First-principles data

According to r2SCAN+U+rVV10, triclinic copper nitrate (space group P-1) has a distance between the nearest nitrogen and oxygen atoms of 1.22 Å and a distance between the nearest copper and oxygen atoms of 1.98 Å.

According to r2SCAN+rVV10, rhombohedral Pu2PCl2 (space group R-3m) has a distance between the nearest plutonium and phosphorus atoms of 2.84 Å and a distance between the nearest plutonium and chlorine atoms of 2.85 Å.

According to r2SCAN, rhombohedral Al7Au3Tm (space group R-3c) has a distance between the nearest gold and aluminum atoms of 2.57 Å and a distance between the nearest thulium and gold atoms of 3.22 Å.

At the r2SCAN level, orthorhombic CuCo2Hf2 (space group Immm) shows a first-neighbor distance r(Co–Co) of 2.20 Å, a distance between the nearest cobalt and copper atoms of 2.48 Å and a distance between the nearest hafnium and cobalt atoms of 2.57 Å.